Calculated properties

formula & symmetry & case & theory & remark & result & experimental value \\
\hline
Ni$_{3}$SSe & #143 & 3 + 3 superlattice & DFT (PBEsol) & - & density ρ 6.964 g/cm^3; mean nearest-neighbour distance 2.256 Å; a 5.798 Å; unit-cell edge length c 7.055 Å; average distance from S to its 6 nearest neighbors 2.252 Å; average distance from Se to its 6 nearest neighbors 2.339 Å & - \\
IrPt & #166 & 1 + 1 superlattice & DFT (PBEsol) & - & density ρ 22.12 g/cm^3; mean nearest-neighbour distance 2.732 Å; a 2.747 Å; unit-cell edge length c 13.35 Å; average distance from Pt to its 12 nearest neighbors 2.740 Å; average distance from Ir to its 12 nearest neighbors 2.740 Å & - \\
CdHg$_{2}$S$_{4}$Zn & #6 & 1 + 1 superlattice & DFT (PBEsol) & - & density ρ 6.215 g/cm^3; mean nearest-neighbour distance 2.432 Å; a 6.645 Å; unit cell dimension b 4.042 Å; unit-cell edge length c 7.035 Å; angle β between the conventional lattice vectors a and c 90.01 ° & - \\
CSi$_{2}$Sn & #31 & - & DFT (PBE) & - & density ρ 4.267 g/cm^3; mean nearest-neighbour distance 2.086 Å; a 3.723 Å; unit cell dimension b 7.408 Å; unit-cell edge length c 5.275 Å; average distance from Sn to its 3 nearest neighbors 2.246 Å & - \\
GePbSiSn & #25 & 3 + 3 superlattice & DFT (PBEsol) & - & density ρ 6.108 g/cm^3; mean nearest-neighbour distance 2.648 Å; a 4.339 Å; unit cell dimension b 4.345 Å; unit-cell edge length c 18.46 Å; average distance from Sn to its 4 nearest neighbors 2.635 Å & - \\
HfSiC2 & P63mc & - & DFT (PBEsol) & - & density ρ 7.347 g/cm^3; mean nearest-neighbour distance 1.968 Å; a 3.287 Å; unit-cell edge length c 11.14 Å; average distance from Hf to its 4 nearest neighbors 2.127 Å & - \\
HfTiC2 & P4/mmm & - & DFT (PBEsol) & - & density ρ 9.314 g/cm^3; mean nearest-neighbour distance 2.230 Å; a 3.164 Å; unit-cell edge length c 4.460 Å; average distance from C to its 2 nearest neighbors 2.230 Å & - \\
GeHfO$_{8}$SiZr & #3 & 2 + 2 superlattice & DFT (PBEsol) & - & density ρ 6.895 g/cm^3; mean nearest-neighbour distance 1.788 Å; a 4.791 Å; unit cell dimension b 10.46 Å; unit-cell edge length c 4.792 Å; angle β between the conventional lattice vectors a and c 90.00 ° & - \\
CdMgO$_{4}$Zn$_{2}$ & #156 & 2 + 2 superlattice & DFT (PBEsol) & - & density ρ 5.345 g/cm^3; mean nearest-neighbour distance 1.991 Å; a 3.316 Å; unit-cell edge length c 21.63 Å; average distance from Cd to its 4 nearest neighbors 2.163 Å; average distance from Mg to its 4 nearest neighbors 1.988 Å & - \\
Ge$_{2}$SSe & #26 & - & rVV10 & - & density ρ 4.489 g/cm^3; mean nearest-neighbour distance 2.513 Å; a 3.832 Å; unit cell dimension b 4.485 Å; unit-cell edge length c 11.03 Å; average distance from Se to its 3 nearest neighbors 2.619 Å & - \\
LaGaO3 & Pm-3m & - & DFT (PBEsol) & - & density ρ 7.364 g/cm^3; mean nearest-neighbour distance 2.094 Å; a 3.868 Å; average distance from Ga to its 6 nearest neighbors 1.934 Å & LaGaO3 (perovskite, Pnma): density = 7.208 g/cm³ (from unit-cell volume) \\
MnCo3 & Pm-3m & - & DFT (PBEsol) & doubtful & density ρ 9.673 g/cm^3; mean nearest-neighbour distance 2.414 Å; a 3.414 Å; average distance from Mn to its 12 nearest neighbors 2.414 Å & - \\
HgMgTe$_{3}$Zn & #44 & - & r2SCAN meta-GGA & - & density ρ 5.726 g/cm^3; mean nearest-neighbour distance 2.736 Å; a 4.505 Å; unit cell dimension b 4.521 Å; unit-cell edge length c 19.17 Å; average distance from Zn to its 4 nearest neighbors 2.681 Å & - \\
Al$_{2}$BaPbSi & #156 & - & DFT (PBE) & - & density ρ 5.049 g/cm^3; mean nearest-neighbour distance 2.771 Å; a 4.456 Å; unit-cell edge length c 8.157 Å; average distance from Ba to its 9 nearest neighbors 3.556 Å & - \\
GeSiSn$_{2}$ & #13 & 2 + 2 superlattice & r2SCAN meta-GGA & - & density ρ 4.993 g/cm^3; mean nearest-neighbour distance 2.573 Å; a 7.532 Å; unit cell dimension b 8.544 Å; unit-cell edge length c 7.399 Å; angle β between the conventional lattice vectors a and c 109.2 ° & - \\
Ag$_{4}$Pt & #166 & - & DFT (PBEsol) & - & density ρ 12.90 g/cm^3; mean nearest-neighbour distance 2.816 Å; a 2.816 Å; unit-cell edge length c 35.23 Å; average distance from Ag to its 12 nearest neighbors 2.839 Å & - \\
AsGa$_{2}$Sb & #31 & 2 + 2 superlattice & DFT (PBEsol) & - & density ρ 5.468 g/cm^3; mean nearest-neighbour distance 2.496 Å; a 4.165 Å; unit cell dimension b 8.354 Å; unit-cell edge length c 5.867 Å; average distance from Sb to its 4 nearest neighbors 2.628 Å & - \\
Ni$_{2}$SSe & #164 & 2 + 2 superlattice & DFT (PBE) & - & density ρ 6.556 g/cm^3; mean nearest-neighbour distance 2.435 Å; a 3.569 Å; unit-cell edge length c 10.49 Å; average distance from S to its 6 nearest neighbors 2.416 Å; average distance from Se to its 6 nearest neighbors 2.470 Å & - \\
Al$_{2}$GaInP$_{4}$ & #115 & 3 + 3 superlattice & DFT (PBE) & - & density ρ 3.399 g/cm^3; mean nearest-neighbour distance 2.412 Å; a 3.972 Å; unit-cell edge length c 33.67 Å; average distance from Ga to its 4 nearest neighbors 2.407 Å; average distance from In to its 4 nearest neighbors 2.544 Å & - \\
BrCl$_{2}$CsSn perovskite & #123 & - & r2SCAN meta-GGA & - & density ρ 3.677 g/cm^3; mean nearest-neighbour distance 3.044 Å; a 5.569 Å; unit-cell edge length c 5.860 Å; average distance from Cl to its 2 nearest neighbors 2.785 Å & - \\
Ni$_{7}$Si$_{2}$Sn$_{2}$ & #156 & 4 + 4 superlattice & DFT (PBE) & - & density ρ 8.002 g/cm^3; mean nearest-neighbour distance 2.402 Å; a 4.053 Å; unit-cell edge length c 20.55 Å; average distance from Sn to its 8 nearest neighbors 2.617 Å; average distance from Si to its 8 nearest neighbors 2.489 Å & - \\
K2SnGeSb2 & P3m1 & 1 + 1 superlattice & r2SCAN meta-GGA & - & density ρ 4.112 g/cm^3; mean nearest-neighbour distance 3.063 Å; a 4.293 Å; unit-cell edge length c 12.98 Å; average distance from Sn to its 3 nearest neighbors 2.873 Å; average distance from Ge to its 3 nearest neighbors 2.788 Å & - \\
HfO$_{4}$V & #65 & 1 + 1 superlattice & DFT (PBEsol) & - & density ρ 7.256 g/cm^3; mean nearest-neighbour distance 1.958 Å; a 6.560 Å; unit cell dimension b 6.617 Å; unit-cell edge length c 3.094 Å; average distance from V to its 6 nearest neighbors 1.951 Å & - \\
Be4IBr6Cl & Pm & 1 + 1 superlattice & r2SCAN+D3(BJ) & - & density ρ 3.458 g/cm^3; mean nearest-neighbour distance 2.168 Å; a 5.591 Å; unit cell dimension b 5.537 Å; unit-cell edge length c 10.51 Å; angle β between the conventional lattice vectors a and c 90.16 ° & - \\